1. hexagonal Ni2CoRu [P-6m2], (11-20) slab, 3.8 Å film: BEEF-vdW (remark: doubtful: it includes the strain energy of another functional's geometry) surface energy γ 2.43 J/m2
2. RuBiO4 [P21/c], (001) surface, 3.7 Å film: hybrid DFT (HSE06) (remark: doubtful: it includes the strain energy of another functional's geometry) surface energy γ 0.40 J/m2
3. tetragonal YLa2Mg [P4mm], (110) slab, 7.8 Å film: DFT (PBEsol) surface energy γ 0.90 J/m2
4. tetragonal Co4LaCaP4 [P4/mmm], (101) slab, 7.1 Å film: DFT (r2SCAN) surface energy γ 1.27 J/m2
5. orthorhombic BiPd3 [Pmma], (100) slab, 21.1 Å film: DFT (r2SCAN) surface energy γ 0.95 J/m2
6. AgCu2GaS4 [Pmn21], (010) surface, 12.7 Å film: SevenNet-0 (machine-learned potential) surface energy γ 0.39 J/m2
7. tetragonal IrSc2O6 [P4_2/mnm], (001) slab, 14.0 Å film: DFT (r2SCAN) surface energy γ 1.62 J/m2
8. monoclinic CuAu2Pd2 [C2/m], (110) slab, 10.6 Å film: PET-OMAD-S (machine-learned potential) surface energy γ 1.61 J/m2